With HSE06, we obtain for ZnTe in R3m a calculated electronic band gap of 2.27 eV. In experiments on ZnTe (F-43m), the band gap is 2.26 eV (bulk). With HSE03, we obtain for antifluorite Rb2S in Fm-3m (at 6 GPa) a calculated electronic band gap of 3.31 eV. With HSE06, we obtain for cubic antiperovskite Ca₃NSb (under uniaxial strain of -1.6% in the [001] direction) a calculated electronic band gap of 1.01 eV. With MS2, we obtain for ZrRu in Pm-3m (on the lattice of TiRu) a calculated electronic band gap of 0.00 eV. Calculations on anatase HfO₂ with PBEsol yield a calculated electronic band gap of 4.39 eV. Experimentally, HfO2 (monoclinic, P21/c) has a band gap of 5.8 eV. Calculations on Na₂Se in Fm3̄m (at the lattice parameters of Na₂S) with PBEsol yield a calculated electronic band gap of 2.34 eV. With PBE0@PBE, we obtain for CsO in P6₃/mmc a calculated electronic band gap of 4.36 eV. Calculations on CuAuSn in I4/mmm with r2SCAN+rVV10 yield a calculated electronic band gap of 0.00 eV. Calculations on rock-salt SrSe in Fm-3m with WC yield a calculated electronic band gap of 2.03 eV. As measured, it has a band gap of 3.81 eV (NaCl type, single crystal, 2 K, indirect, X conduction band to Γ valence band). With PBE0@PBE, we obtain for β-cristobalite SiO₂ in I4̄2d (under uniaxial strain of -2% in the [001] direction) a calculated electronic band gap of 8.44 eV. Experimentally, unstrained SiO2 (amorphous, fused silica) has a band gap of 8.9 eV. With HSE06@PBE, we obtain for ZnSe ((001)-plane biaxial strain: -2.4%) a calculated electronic band gap of 2.40 eV. When unstrained ZnSe (F-43m) is measured, the band gap is 2.8 eV (bulk). With HSE06, we obtain for rock salt LiCl (at a pressure of 2.5 GPa) a calculated electronic band gap of 8.19 eV. When LiCl (Fm-3m) at ambient pressure is measured, the band gap is 9.33 eV. With HSEsol, we obtain for ScGaAlN₃ in I4mm a calculated electronic band gap of 1.86 eV. With HSE06@PBE, we obtain for cristobalite-type BPO4 in I-4 (+1.5% biaxial strain in the (001) plane, other dimensions held) a calculated electronic band gap of 9.45 eV. With r2SCAN+D3(BJ), we obtain for hcp Mg in P6₃/mmc a calculated electronic band gap of 0.00 eV. Experiment gives it a band gap of 0 eV (hex, a metal, no gap). With GW (G₀W₀@PBE), we obtain for Be₂C in Fm3̄m (under biaxial strain of +3% in the (001) plane, other dimensions fixed) a calculated electronic band gap of 1.51 eV.